MnZn3 (space group Pm-3m) was studied in SevenNet-l3i5 (machine-learned potential) (remark: not the ground state), where its E_form equals -0.04 eV atom⁻¹.